DFT results

compound; space group; case; experimental value; method; remark; result
TiWCu2; P4/mmm; -; -; MACE-MPA-0 (machine-learned potential); -; lowest q = 0 optical phonon frequency ν_opt (minus sign if imaginary) 108.6 1/cm
TaW2Mo; F-43m; -; -; RPBE; doubtful: it includes the strain energy of another functional's geometry; E_form -0.1 eV atom⁻¹
tungsten ditelluride (WTe2); -; two-dimensional crystal, both in-plane lattice constants changed by +3%; -; HSEsol; -; theoretical E_g^dir 1.280 eV
rutile titanium dioxide; P42/mnm; -; static permittivity 85 (rutile, ceramic); GGA-PBEsol; doubtful; static k value 447
copper tantalum selenide (Cu3TaSe4); P-43m; -; -; GGA-PBEsol; -; theoretical E_g^dir 1.967 eV
W3Ag; P2/m; -3% uniaxial strain along [010]; -; EAM (force field); -; "energy difference ΔE with respect to the unstrained lattice 14.57 meV per atom; applied uniaxial stress (σ > 0 for tension) -9.100 GPa"
TaSi; Cmmm; -; -; LDA; -; V/N 15 Å^3/atom
cesium hexabromoplatinate (Cs2PtBr6); Fm-3m; -; -; GGA-PBE; doubtful; reciprocal of the direction-averaged inverse hole effective mass 1.634 mₑ